First-principles data

α-cristobalite SiO2(101) with 4.9 single silanols per nm², reaction O-Ge(OEt)3* + H2O → O-Ge(OH)(OEt)2* + EtOH (co-reactant's ligand exchange; following O-H* + Ge(OEt)4 → O-Ge(OEt)3* + EtOH; the grafted Ge is bonded to one O of the surface), 1.63 nm² cell by r2SCAN+rVV10 (remark: charges from the smooth valence density) -> Bader charge of the reacting Ge atom at the transition state 2.51 e